Computed values

reaction Ir(C2H4)2(Cp)* → Ir(C2H4)2* + (Cp)* on Ir(111) precovered with 7.4 O per nm², periodic surface cell of 1.61 square nanometres; RPBE//rev-vdW-DF2 (remark: the barrier may be far too high, as the path may not begin at the reactant's lowest pose; the clean surface's value is doubtful; DFT didn't follow the whole path); energy of the transition state less that on the clean surface, both relative to the gas 0.77 eV
MoF6/Al(CH3)3 process for Mo, MoF6(g) + 2 Al(CH3)3(g) → Mo(s) + 2 AlF3(g) + 3 C2H6(g); CCSD(T) with measured sublimation enthalpies; reaction enthalpy at 298 K -10.41 eV
sapphire (aluminum(III) oxide), Hg(Al), charge +1, spin 1, about C3 symmetry, nucleus: O with 3 Al at 1.87 to 2.03 Å and 1 Hg at 2.17 Å, 2.17 Å from the atom with the most spin, mean of 3 alike; HSE06; isotropic ¹⁷O hyperfine coupling a -22.5 MHz; axial ¹⁷O hyperfine coupling b (A∥ = a + 2b) -22.8 MHz; quadrupole coupling eQVzz/h of ¹⁷O -4.87 MHz; field-gradient asymmetry η 0.63; net spin on the atom (in its Voronoi cell) 0.258 electrons; net s spin on the atom (in its PAW sphere) 0.007 electrons
TiBr4 adsorbed on Al-terminated γ-TiAl(110) precovered with 8.8 H per nm², periodic surface cell of 1.37 square nanometres; rev-vdW-DF2; shortest bond from adsorbate Ti to surface Ti 2.85 Å; shortest bond from adsorbate Ti to surface Al 2.90 Å; shortest bond from adsorbate Br to surface Al 2.49 Å; longest Ti-Br bond length within the adsorbate 2.64 Å
Ta(NMe2)5 adsorbed on clean Ti(0001), undissociated, 0.84 molecules/nm²; r²SCAN+rVV10 (remark: this method missed its lab check; partly dissociated, with a bond stretched by over 18%; may include a change of the slab's magnetic state; the slab's magnetism is unchecked; the slab's magnetism is probably much exaggerated; at best metastable, as a reacted form is lower in r2SCAN+rVV10); adsorption energy (negative if bound) -1.88 eV
Si_B–H_ad complex in free-standing monolayer h-BN; r²SCAN+rVV10+SOC (remark: such values missed their lab check); transition level above valence band (+1/0) -1.68 eV; transition level relative to the vacuum level (+1/0) -7.72 eV
bare Rh(111) surface, band of the bend of CH bonded to two C and Rh (mixed with the C-C stretch of CH bonded to two C and Rh; the highest in wavenumber of 6 such; 2 modes per cell) at the reacting site after the step RuCp2 → Ru(C5H5)* + C5H5*, slab model with a cell area of 1.0 nm²; rev-vdW-DF2 (remark: such values missed their lab check in r2SCAN+rVV10; the product may have lower forms); harmonic wavenumber (intensity-weighted mean) 1337 cm-1
a-Ga-Zn-O (cation ratio Ga:Zn = 1:5), O atom (bonded to 1 Ga and 3 Zn; 2.11 Å from the defect) at interstitial H (charge -1; as a hydroxyl; nearest metals Zn at 2.3 Å, Zn at 2.3 Å, Zn at 2.4 Å, Zn at 2.4 Å and Zn at 2.5 Å); HSE06 on r²SCAN geometries (remark: such values missed their lab check; a learned potential made the glass; it may ionize in a larger cell; metals trap two of the electrons, and in HSE06 such forms are almost never as stable as charge +1; includes a lasting rearrangement of the glass; the sign means little, as η is near 1); quadrupole coupling C_Q of ¹⁷O -2.78 MHz